{"formula": "Zn solute in Cu", "xc": "r²SCAN", "change in stacking fault energy per unit solute concentration [mJ/m² per at.%]": -2.18, "SF energy of the undoped metal [mJ/m²]": 51.1, "solute-induced volume change ΔV per solute atom [Å^3]": 1.91}